{"compound": "rhombohedral HgAsP", "space_group": "R3m, no. 160", "method": "HSE06", "calculated smallest direct band-gap energy Eg,dir [eV]": 1.57}
{"compound": "rhombohedral Cd4TeSe3", "space_group": "R3m, no. 160", "method": "r²SCAN+rVV10", "κL along a at room temperature (BTE, r2SCAN) [W/mK]": 3.69, "lattice thermal conductivity along the b axis at room temperature (BTE, r2SCAN) [W/mK]": 3.69, "lattice thermal conductivity κL in the c direction at room temperature from the phonon BTE with the r2SCAN functional [W/mK]": 3.41, "phonon mean free path at which the normalized cumulative κL reaches 0.5 (BTE with r2SCAN, T = 300 K) [nm]": 79.1, "Tr(κL)/3 of the isotopically pure material at room temperature (BTE, r2SCAN functional) [W/mK]": 3.65, "4-phonon to total scattering rate ratio for heat-carrying modes (phonon BTE, r2SCAN, 300 K) [%]": 33.0}
{"compound": "KNa2GdBr6", "space_group": "R3", "method": "r²SCAN+rVV10, with HSE06's ε∞", "highest zone-centre phonon wavenumber with the longitudinal-optical (LO) correction [1/cm]": 205}
{"compound": "(1 0 -1) monoclinic Ca3Al2As4 surface", "space_group": "C2/c, no. 15", "method": "r²SCAN+rVV10", "ionisation energy [eV]": 4.27}